a search for surface states (r2SCAN) run on Mg2PN3 (space group Cmc21) (remark: may differ on a face or cut of like energy) finished: computed reach of empty surface states into the gap = 1.59 eV, computed reach of filled surface states into the gap = 0.02 eV, computed part of the gap that surface states fill = 1.61 eV
r2SCAN meta-GGA run on Fe2Pd3 (space group Cmcm) finished: volume = 14.2 Å³ per atom
r2SCAN meta-GGA run on PuCoSi2 (space group P21/m) finished: energy of formation = -0.64 eV per atom
r2SCAN meta-GGA run on body-centered cubic molybdenum, Os in dilute solid solution finished: heat of solution of Os on Mo's site = 0.55 eV, heat of solution of Os on Mo's site at saturation = 0.61 eV, change of volume by one atom of Os on Mo's site = -1.5 Å³